Q: What does r2SCAN on HSE06 geometries give for Nb in an interstitial position (Nb_i) in c-silicon (charge +2, spin 3/2, about Td symmetry, nucleus: Si with 4 Si at 2.34 to 2.36 Å, 4.83 Å from the atom with the most spin, mean of 4 alike) (remark: sensitive to the k-mesh; rough, as it's sensitive to the k-mesh; the isotropic part lacks core polarization)?
A: The ²⁹Si isotropic hf coupling (Axx + Ayy + Azz)/3 is -8.74 MHz and the anisotropic part b of the silicon-29 hyperfine interaction (where A∥ = a + 2b) is -1.41 MHz.